Calculated properties

Cu5CoRu2 in P3m1, trigonal
functional: PET-OMat-S (machine-learned potential)
remark: without LO-TO splitting
highest Γ-point phonon frequency: 270 cm-1

Sn4InAu in I-4m2, tetragonal
functional: PBEsol
formation enthalpy: 0.0 eV per atom

Pt4SrO8 in R-3m, rhombohedral
functional: SCAN+rVV10
remark: doubtful: the cells may be in different spin or electronic states, so their differences needn't come from the stated change
N(E) within ~0.4 eV of E_F: 0.683 states/eV per atom

Al3GaNPAs2 in Cm
functional: LDA
calculated bandgap: 0.5 eV

NbBaSb2 in R-3m, rhombohedral
functional: HSE06
remark: doubtful: it includes the strain energy of another functional's geometry
formation enthalpy: -0.5 eV per atom

SiC2N4 in Pn-3m, cubic
functional: TASK
onset of the high-absorption region (α ≥ 10/μm): 5.670 eV
R at 589 nm: 5.257 %
refractive index at 589 nm: 1.595
k (589 nm): 0.000
refractive index at 193 nm: 1.921
k (193 nm): 1.513

ZrNi2Sb2 in I4/mmm
functional: r2SCAN
density: 8.247 g/cm³
⟨d_NN⟩: 2.614 Å
a: 3.838 Å
cell length c: 12.36 Å
average distance from the Sb site to its 5 nearest neighbors: 2.594 Å

LaFBr2 in P63/mmc, hexagonal
functional: HSE06+D3
density: 4.815 g/cm³
⟨d_NN⟩: 2.774 Å
a: 4.207 Å
cell length c: 14.30 Å
average distance from the Br site to its 6 nearest neighbors: 3.118 Å

Pt2SeS in P4/mmm
functional: AM05
formation enthalpy: 0.1 eV per atom

lutetium trichloride (LuCl3) in P63/m, hexagonal, on the lattice of LuBr3
functional: HSE06+D3
calculated E_g (direct): 5.637 eV

Al2GaIn2N5 in I-4m2, tetragonal
functional: v2-sregTM
m_h* (harmonic average over directions): 0.402 mₑ

ZrHf3S7Se in P3m1, trigonal
functional: r2SCAN+D3(BJ)
CBM effective mass: 0.72 mₑ